Formula; Symmetry; Case; Method; Result
SnGeSi2O8; Cmm2; -; GW (G0W0 from PBE); calculated lowest direct band-gap energy E_dir 4.675 eV
W3MoN4; Pmm2; +0.8% biaxial strain in the (100) plane; DFT (PBE); "maximum distance from W to its first-shell neighbors 2.227 angstrom; out-of-plane strain normal to (100) -0.518 %"
rocksalt SrS; -; under uniaxial strain of +2% in the [001] direction; DFT (PBEsol); wavenumber of the lowest-lying optical phonon at the Brillouin zone centre (negative if imaginary) 151.8 cm-1
HfSi4C5; No. 160; -; WC; electron band mass 0.95 mₑ